We ran r2SCAN with semicore states on an In atom (bonded to 6 O at 2.07 to 2.57 Å) in amorphous In-Ga oxide (In:Ga = 1:1) (defect-free, quenched sample 2) (remark: such values missed their lab check, which had only other elements; a learned potential made the glass; the sign means little, as η is near 1) and found that its quadrupole coupling constant C_Q of ¹¹⁵In is -234 MHz.
We ran r2SCAN meta-GGA on phosphorus at the symmetric [11̄0] tilt boundary Σ3 (112) of fcc rhodium (interstitial segregant, 5.65 atoms/nm² of boundary) and found that its shortest phosphorus-rhodium distance is 2.23 Å, its smallest distance between two P atoms is 2.69 Å, its q_Bader(P solute) is 0.20 e and its grain boundary expansion relative to the clean boundary, measured along the boundary normal is 0.57 Å.
When the second transition state in the aqueous cleavage of the Hf-O bond of HfF3-OSi(OH)3 (a cluster model of a silicate of Hf) by HF2⁻ (3 further explicit waters, etchant at 1 mol/L, a path on which the metal first binds the new group; at this point: H transfer) is calculated with B3LYP-D4/C-PCM, the r(Hf–O_leaving) is 2.201 Å and the magnitude of the imaginary wavenumber is 619 cm-1.
We ran r2SCAN meta-GGA on Mn_Ni at the Σ3 (111)[11̄0] STGB in CsCl-type NiAl (A = 0.57 nm² per solute) (remark: not checked against measurements) and found that its solute binding energy at the most stable site relative to a substitutional site in bulk NiAl, negative if bound is -0.41 eV.